Calculations on magnesium metasilicate (C2/m) with PBEsol yield a m<sub>e</sub>* of 0.39 mₑ.
When bulk TaAl3 (I4/mmm) is measured, the band gap is 0 eV (metallic, no gap). Calculations on the (100) facet of D022 tantalum trialuminide (I4/mmm) (15.3 Å thick layer) with LDA yield a computed energy band gap of 0.00 eV.
Calculations on a neutral O vacancy (site 5 of 5) in In2GeSiO7 (Cm) (33-atom cell) with HSE06@PBE yield a computed largest E<sub>g</sub> near the Fermi energy of 3.252 eV and a computed energy gap between occupied and unoccupied states of 3.252 eV.
With PET-MAD-S 1.6 (machine-learned potential), we obtain for TiLaSi<sub>2</sub> (Pmn2<sub>1</sub>) a G<sub>H</sub> of 58.91 GPa and a VRH Young's modulus of 144.6 GPa.